formula; system; theory; remark; result
β-Si₃N₄(0001) with mixed OH/NH termination (6.0 and 6.0 groups per nm², respectively); reaction O-H* + Ru(EtCp)(dmpd) → O-Ru(dmpd)* + EtCpH (Ru(EtCp)(dmpd) = (2,4-dimethylpentadienyl)(ethylcyclopentadienyl)ruthenium), 1.50 nm² cell, gas at 10 Pa; transition-state theory on rev-vdW-DF2//r²SCAN+rVV10; "this method missed its lab check on sticking probabilities; the slab has a lower form; with estimated vibrations"; "log10 of the site-normalized net reaction rate in s⁻¹ at 150 °C, with competing channels neglected -17.6; log10 of the site-normalized net reaction rate in s⁻¹ at 250 °C, with competing channels neglected -14.2; log10 of the site-normalized net reaction rate in s⁻¹ at 350 °C, with competing channels neglected -11.9; log10 of the site-normalized net reaction rate in s⁻¹ at 450 °C, with competing channels neglected -10.3"
bare Cu(111); "reaction [C8H20NSi]* + Hf(NMe2)4 → NMe2* + [C8H20NSi]Hf(NMe2)3* (Hf(NMe2)4 = tetrakis(dimethylamido)hafnium) at a full inhibitor layer of butyl(dimethylamino)dimethylsilane (bound by SiMe2(nBu)(NMe2) → SiC8H20N* + ½ H2; 1.3 per nm²), 1.48 nm² cell, gas at 10 Pa"; transition-state theory on rev-vdW-DF2//r²SCAN+rVV10; "not checked against measurements; from a constrained structure, not a true saddle; the product can fall back, so it assumes a further step that takes 1 s; with estimated vibrations"; "log10 of the site-normalized net reaction rate in s⁻¹ at 150 °C, with competing channels neglected -24.3; log10 of the site-normalized net reaction rate in s⁻¹ at 250 °C, with competing channels neglected -23.1; log10 of the site-normalized net reaction rate in s⁻¹ at 350 °C, with competing channels neglected -22.3"
non-crystalline Al₂O₃ with 7.2 surface OH groups per square nanometer; "reaction C5HF6O2* + H2 → Hhfac + H* at a full inhibitor layer of hexafluoroacetylacetone (enol) (bound by Hhfac + OH* → C5HO2F6* + H2O; 2.7 per nm²), 1.11 nm² cell, gas at 10 Pa"; transition-state theory on HSE06-D3(BJ)//r²SCAN+rVV10; "r2SCAN+rVV10 missed its lab check on layers' densities and losses; one patch of a glass that a learned potential made; the loss may only thin the layer; the slab has a lower form"; "log10 of the site-normalized net reaction rate in s⁻¹ at 150 °C, with competing channels neglected -17.4; log10 of the site-normalized net reaction rate in s⁻¹ at 250 °C, with competing channels neglected -13.6; log10 of the site-normalized net reaction rate in s⁻¹ at 350 °C, with competing channels neglected -11.0; log10 of the site-normalized net reaction rate in s⁻¹ at 450 °C, with competing channels neglected -9.1"
Ru (0001), bare; "reaction Hf(OtBu)4 → Hf(OtBu)3* + OtBu* (Hf(OtBu)4 = tetrakis(tert-butoxo)hafnium) at a full inhibitor layer of butanethiol (bound by BuSH → C4H9S* + ½ H2; 5.7 per nm²), 1.57 nm² cell, gas at 10 Pa"; transition-state theory on rev-vdW-DF2//r²SCAN+rVV10; "not checked against measurements; a surface atom is drawn up, over an unknown barrier; from a constrained structure, not a true saddle; the final products' energy is unknown; with estimated vibrations"; "log10 of the site-normalized net reaction rate in s⁻¹ at 150 °C, with competing channels neglected -113.8; log10 of the site-normalized net reaction rate in s⁻¹ at 250 °C, with competing channels neglected -93.1; log10 of the site-normalized net reaction rate in s⁻¹ at 350 °C, with competing channels neglected -79.0"
a-MoO₃ with 4.1 OH/nm² (Mo native oxide model); "reaction C6H11O* + H* → C6H12O at a full inhibitor layer of 3-hexyne (bound by hexyne + H* → C6H11*; 2.7 per nm²), 1.46 nm² cell"; transition-state theory on HSE06-D3(BJ)//r²SCAN+rVV10; "r2SCAN+rVV10 missed its lab check on layers' densities and losses; one patch of a glass that a learned potential made; the loss may only thin the layer; the reference surface relaxed to a lower form"; "log10 of the site-normalized net reaction rate in s⁻¹ at 150 °C, with competing channels neglected -10.0; log10 of the site-normalized net reaction rate in s⁻¹ at 250 °C, with competing channels neglected -4.4; log10 of the site-normalized net reaction rate in s⁻¹ at 350 °C, with competing channels neglected -0.7; log10 of the site-normalized net reaction rate in s⁻¹ at 450 °C, with competing channels neglected 2.0"
W (110), bare; "reaction C5HF6O2* + H2O → Hhfac + OH* at a full inhibitor layer of hexafluoroacetylacetone (enol) (bound by Hhfac → C5HO2F6* + ½ H2; 2.0 per nm²), 1.48 nm² cell, gas at 10 Pa"; transition-state theory on optB88-vdW//r²SCAN+rVV10; r2SCAN+rVV10 missed its lab check on layers' densities and losses; "log10 of the site-normalized net reaction rate in s⁻¹ at 150 °C, with competing channels neglected -24.3; log10 of the site-normalized net reaction rate in s⁻¹ at 250 °C, with competing channels neglected -18.0; log10 of the site-normalized net reaction rate in s⁻¹ at 350 °C, with competing channels neglected -13.8; log10 of the site-normalized net reaction rate in s⁻¹ at 450 °C, with competing channels neglected -10.8"
bare Pt(111); "reaction MoCl5 → MoCl4* + Cl* at a full inhibitor layer of aniline (bound by aniline → aniline*; 1.8 per nm²), less one molecule per cell,, 1.67 nm² cell, gas at 10 Pa"; transition-state theory on rev-vdW-DF2//r²SCAN+rVV10; "not checked against measurements; its electronic state is in doubt; the product can fall back, so it assumes a further step that takes 1 s; with estimated vibrations"; "log10 of the site-normalized net reaction rate in s⁻¹ at 250 °C, with competing channels neglected 1.5; log10 of the site-normalized net reaction rate in s⁻¹ at 400 °C, with competing channels neglected 1.3; log10 of the site-normalized net reaction rate in s⁻¹ at 550 °C, with competing channels neglected 1.2"
methylated amorphous SiO2 (a model of SiOCH), with 2.8 Si-CH3 and 1.4 OH per nm²; reaction RuCpEt(CO)2 → Ru(C5H5)Et(CO)* + CO (RuCpEt(CO)2 = dicarbonyl(cyclopentadienyl)(ethyl)ruthenium), 1.45 nm² cell, gas at 10 Pa; transition-state theory on optB88-vdW//r²SCAN+rVV10; "r2SCAN+rVV10 missed its lab check on sticking probabilities; one patch of a glass that a learned potential made; the slab may have a lower form; with estimated vibrations"; "log10 of the site-normalized net reaction rate in s⁻¹ at 150 °C, with competing channels neglected -15.7; log10 of the site-normalized net reaction rate in s⁻¹ at 250 °C, with competing channels neglected -12.8; log10 of the site-normalized net reaction rate in s⁻¹ at 350 °C, with competing channels neglected -10.9; log10 of the site-normalized net reaction rate in s⁻¹ at 450 °C, with competing channels neglected -9.6"
OH-terminated wz-CoO(0001), 5.7 bridge-bonded OH per nm², a model for cobalt's native oxide; reaction O-H* + SiMe3(NMe2) → O-SiMe3* + HNMe2 (SiMe3(NMe2) = (dimethylamino)trimethylsilane), 1.40 nm² cell, gas at 10 Pa; transition-state theory on r²SCAN+rVV10; "this method missed its lab check on sticking probabilities; a lower path may exist; the saddle may be that of another motion; with estimated vibrations"; "log10 of the site-normalized net reaction rate in s⁻¹ at 150 °C, with competing channels neglected -4.2; log10 of the site-normalized net reaction rate in s⁻¹ at 250 °C, with competing channels neglected -3.8; log10 of the site-normalized net reaction rate in s⁻¹ at 350 °C, with competing channels neglected -3.6; log10 of the site-normalized net reaction rate in s⁻¹ at 450 °C, with competing channels neglected -3.4"
non-crystalline HfO₂ with 6.7 surface OH groups per square nanometer; "reaction MoCl5 → MoCl4* + Cl* at a full inhibitor layer of acetic acid (bound by AcOH + OH* → C2H3O2* + H2O; 6.7 per nm²), less one molecule per cell,, 1.19 nm² cell, gas at 10 Pa"; transition-state theory on optB88-vdW//r²SCAN+rVV10; "not checked against measurements; a higher saddle may lie on the way; an unconfirmed saddle; one patch of a glass that a learned potential made; other bonds change too; the product can fall back, so it assumes a further step that takes 1 s; with estimated vibrations"; "log10 of the site-normalized net reaction rate in s⁻¹ at 250 °C, with competing channels neglected -23.3; log10 of the site-normalized net reaction rate in s⁻¹ at 400 °C, with competing channels neglected -18.6; log10 of the site-normalized net reaction rate in s⁻¹ at 550 °C, with competing channels neglected -16.7"
clean TiN(100); "reaction [C6H6N]* + Ru(PhEt)(Et-chd) → [C6H6N]Ru(PhEt)* + Et-chd (Ru(PhEt)(Et-chd) = (1-ethyl-1,4-cyclohexadiene)(ethylbenzene)ruthenium) at a full inhibitor layer of aniline (bound by aniline → C6H6N* + ½ H2; 4.5 per nm²), 1.78 nm² cell, gas at 10 Pa"; transition-state theory on optB88-vdW//r²SCAN+rVV10; "not checked against measurements; from a constrained structure, not a true saddle; its electronic state is in doubt; the final products' energy is unknown; with estimated vibrations"; "log10 of the site-normalized net reaction rate in s⁻¹ at 150 °C, with competing channels neglected -68.2; log10 of the site-normalized net reaction rate in s⁻¹ at 250 °C, with competing channels neglected -55.4; log10 of the site-normalized net reaction rate in s⁻¹ at 350 °C, with competing channels neglected -46.7"
Mo (110), bare; "reaction PhPO3H2 → C6H6O3P* + H* (by C-H scission; PhPO3H2 = phenylphosphonic acid), 1.12 nm² cell, gas at 10 Pa"; transition-state theory on optB88-vdW//r²SCAN+rVV10; "r2SCAN+rVV10 missed its lab check on sticking probabilities; assumes that the H is carried off; with estimated vibrations"; "log10 of the site-normalized net reaction rate in s⁻¹ at 150 °C, with competing channels neglected 3.9; log10 of the site-normalized net reaction rate in s⁻¹ at 250 °C, with competing channels neglected 4.3; log10 of the site-normalized net reaction rate in s⁻¹ at 350 °C, with competing channels neglected 4.2; log10 of the site-normalized net reaction rate in s⁻¹ at 450 °C, with competing channels neglected 4.2"